melt-quenched amorphous Si-Y-Al-O-N (cation ratio Si:Y:Al = 73:15:12, N/(N+O) = 0.35)
functional: DFT (r2SCAN)
remark: a learned potential made the glass
calculated E_gap (incl. tail states): 3.602 eV

melt-quenched amorphous ZnWGaOx (Zn:W:Ga = 69:17:14)
functional: r2SCAN+rVV10
remark: a learned potential made the glass; this method failed its lab check; its conductivities tend to be low
k_AF (T = 100 K): 0.392 W m⁻¹ K⁻¹
k_AF (T = 150 K): 0.496 W m⁻¹ K⁻¹
k_AF (T = 200 K): 0.563 W m⁻¹ K⁻¹
k_AF (T = 250 K): 0.609 W m⁻¹ K⁻¹
k_AF (T = 400 K): 0.680 W m⁻¹ K⁻¹
k_AF (T = 500 K): 0.703 W m⁻¹ K⁻¹

melt-quenched amorphous AlO (atomic ratio Al:O = 40:60), Te-on-Al substitution, averaged over sites
functional: hybrid DFT (HSE06)
remark: this method failed its lab check; a learned potential made the glass
effective electron–electron correlation energy U (charge state +2): -0.52 eV
effective electron–electron correlation energy U (charge state +1): 3.33 eV

amorphous As33Se43S24
functional: r2SCAN+rVV10
remark: a learned potential made the glass; this method failed its lab check; its conductivities tend to be low
k_AF (T = 100 K): 0.134 W m⁻¹ K⁻¹
k_AF (T = 150 K): 0.142 W m⁻¹ K⁻¹
k_AF (T = 200 K): 0.145 W m⁻¹ K⁻¹
k_AF (T = 250 K): 0.147 W m⁻¹ K⁻¹
k_AF (T = 400 K): 0.149 W m⁻¹ K⁻¹
k_AF (T = 500 K): 0.149 W m⁻¹ K⁻¹